{"formula": "Hg3TeI", "sg": "#12", "xc": "rev-vdW-DF2", "magnetic moment per atom [μ_B/atom]": 0.0}